First-principles data

Compound & System & Functional & Remark & Fermi level above the 4H-SiC VBM at which charge states +2 and 0 have equal formation energy [eV] \\
\hline
P on Si's site with added H near the interface of nitrided SiO2 on 4H-SiC(11-20) & 2.2 Å deep in the 4H-SiC, measured from interface 1 & HSE06 & one site in one model; its depth differs with its charge; this method missed its lab check & 2.21 \\